Ni3GeTe2 (space group P63/mmc) by r2SCAN+rVV10 -> equilibrium crystal shape (ECS) elongation 1, flatness of the Wulff construction 3.66, Wulff area fraction of the main facet family 61 %, Wulff-averaged surface energy 0.51 J/m², formation energy ΔEf for a 5 nm crystallite -0.162 eV atom⁻¹, particle sphericity from the Wulff construction 0.72
ScTi2Al5 (space group I4/mmm) by revTPSS -> total magnetic moment per atom 0.00 μB per atom
Rb2PaF7 (space group C2/c) by r2SCAN -> ρ 5.34 g/cm3, E_hull (compound itself excluded from the hull) -20 meV per atom, atomisation energy per atom 5.14 eV atom⁻¹
SrLaAlO4 (space group I4mm) by r2SCAN -> E_f -3.44 eV atom⁻¹